Simulation summary

| compound | system | theory | remark | result |
|---|---|---|---|---|
| the gas-phase ligand exchange Ru(CH3)Cp(CO)2 + AlCl3 → Ru(CH3)Cl(CO)2 + AlCpCl2 | - | transition-state theory with Eckart tunneling on ωB97M-V//ωB97X-D3(BJ) | not checked against measurements; in ωB97M-V at 300 °C it's limited by the products' separation, so only an upper bound; a lower saddle may exist | log10 P_rxn (per collision, T = 100 °C, high-pressure limit) -22.2; log10 P_rxn (per collision, T = 200 °C, high-pressure limit) -17.0; log10 P_rxn (per collision, T = 300 °C, high-pressure limit) -13.7; log10 P_rxn (per collision, T = 400 °C, high-pressure limit) -11.3 |
| bare TiN(100) surface | Cl atom (bonded to Sn, and to Ti of the surface; one of 4 alike) of intact adsorbed SnCl4, coverage 0.86 per nm² | RPBE ΔSCF on r²SCAN+rVV10 geometries | not checked against measurements | Cl 2p3/2 binding energy shift relative to Cl bonded to Sn in gas-phase SnCl4 (work function of the adsorbate-free surface added) -4.65 eV |